{"formula": "LiLa2FeO6", "sg": "R-3", "case": "Y substituting for La, 1 in 8", "xc": "DFT-HSE06", "remark": "not the ground state", "a [Å]": 5.445, "cell length c [Å]": 13.00, "average distance from the dopant site to its 9 nearest neighbors [Å]": 2.560, "relative variation of the volume per atom [%]": -0.493}
{"formula": "Mn₆Ga₅Al", "sg": "Cmmm, orthorhombic", "case": "(010) facet, 5.7 Å film", "xc": "DFT-PBEsol", "density of states within about 0.2 eV of the Fermi energy [states/eV per atom]": 0.839, "maximum atom-resolved spin moment [Bohr magnetons]": 3.156}
{"formula": "MgPd₂Ga", "sg": "P4/mmm, tetragonal", "case": "Zn_{Ga}, 1 in 8", "xc": "DFT-PBEsol", "remark": "doubtful: it relaxed to a cell whose proportions differ from the given one's by over 8%", "substitutional energy [eV]": 0.18}
{"formula": "Ga₄Al₃P₃Sb₄", "sg": "R3m, rhombohedral", "xc": "MACE-MPA-0 (machine-learned potential)", "C44 [GPa]": 26.51, "Poisson's ratio (Hill)": 0.291, "calculated Vickers hardness (empirical relation) [GPa]": 4.325}
{"formula": "PtAgCu₅Al", "sg": "R3m, rhombohedral", "case": "(112̄0) facet, 4.2 Å film", "xc": "vdW-DF-C09", "remark": "doubtful", "density of states within about 0.2 eV of the Fermi energy [states/eV per atom]": 0.383}
{"formula": "LiHfZrN₃", "sg": "C2/m, monoclinic", "xc": "PET-OMat-S (machine-learned potential)", "K0 [GPa]": 131}
{"formula": "VRu4Ge3", "sg": "I4/mmm", "xc": "DFT-r2SCAN", "calculated band gap [eV]": 0.00}
{"formula": "Hf₂RuSi₂", "sg": "C2/m, monoclinic", "case": "(010) facet, 6.0 Å film", "xc": "DFT-PBEsol", "vacuum work function [eV]": 4.33}
{"formula": "ordered Hf₀.₂₅Zr₀.₇₅S₂", "sg": "R3̄m, rhombohedral", "case": "two-dimensional (2D) nanosheet, 2 layers", "xc": "DFT (LDA)", "electron affinity [eV]": 5.63}
{"formula": "Sc₃Te₄", "sg": "Cmmm, orthorhombic", "xc": "r2SCAN+SOC", "density of states within about 0.4 eV of the Fermi energy [states/eV per atom]": 0.408}
{"formula": "BaTa₂As₂O₁₁", "sg": "R3̄m, rhombohedral", "case": "Ge_{As}, 25% Ge", "xc": "DFT-PBEsol", "remark": "doubtful: the cell's symmetry or starting geometry may have kept it from a lower structure", "maximum atom-resolved spin moment [Bohr magnetons]": 0.313}
{"formula": "Y₅Ir₄Ni", "sg": "P4/mmm, tetragonal", "xc": "DFT-HSE06", "density of states within about 0.2 eV of the Fermi energy [states/eV per atom]": 0.301}
{"formula": "ScZrTe", "sg": "P4/nmm", "xc": "DFT-PBEsol", "density of states within about 0.2 eV of the Fermi energy [states/eV per atom]": 0.694}
{"formula": "NaTi7Al4N4", "sg": "P-3m1", "case": "middle pair", "xc": "DFT-r2SCAN", "minimum distance between the two sodium atoms [Å]": 4.503}
{"formula": "CaCuSn", "sg": "P4/nmm", "case": "(100) surface, 6.7 Å film", "xc": "DFT-r2SCAN", "mean nearest-neighbour distance [Å]": 2.751, "extent of the slab's atomic coordinates along the surface normal [Å]": 4.699, "smallest interatomic separation [Å]": 2.598}
{"formula": "Ti₄BTe₂", "sg": "I4/m, tetragonal", "case": "neutral Bᵢ, 28-atom cell", "xc": "DFT (LDA)", "density of states within about 0.4 eV of the Fermi energy [states/eV per atom]": 0.749}
{"formula": "Li₁₀CuAgO₈", "sg": "C2/m, monoclinic", "xc": "PBEsol+U+D3(BJ)", "remark": "doubtful", "hole effective mass (harmonic mean over directions) [m₀]": 4.015}
{"formula": "In₂AlPSb₂", "sg": "I4̄m2, tetragonal", "xc": "PET-OMat-S (machine-learned potential)", "remark": "without LO-TO splitting", "highest optical phonon frequency at Γ [cm⁻¹]": 313}
{"formula": "MoPd₅", "sg": "Cmmm, orthorhombic", "case": "neutral V_{Pd} (site 2 of 3), 36-atom cell, Mo-rich", "xc": "DFT-HSE06", "remark": "doubtful: it includes the strain energy of another functional's geometry", "energy of formation [eV]": 1.66}
{"formula": "Ca5ZnPb3", "sg": "P63/mcm", "xc": "DFT (LDA)", "remark": "doubtful: it includes the strain energy of another functional's geometry", "E_f [eV/atom]": -0.54}
{"formula": "InGa₅Sb₆", "sg": "P1, triclinic", "xc": "DFT-HSE06", "calculated largest eigenvalue gap in the neighborhood of the Fermi level [eV]": 0.566, "calculated energy gap between occupied and unoccupied states [eV]": 0.566}
{"formula": "distorted perovskite CaHfS₃", "xc": "DFT-r2SCAN", "E_f [eV/atom]": -2.06}
{"formula": "Hf₂WIrO₈", "sg": "Cmm2, orthorhombic", "case": "(100) facet, 10.2 Å film", "xc": "DFT-PBEsol", "remark": "doubtful: the cell isn't fully relaxed", "surface energy γ [J/m²]": 1.72}
{"formula": "ZrPtSSe₃", "sg": "Cm, monoclinic", "xc": "DFT (LDA)", "remark": "doubtful: the gap is so narrow that the bands may be inverted", "hole effective mass (harmonic mean over directions) [m₀]": 0.418}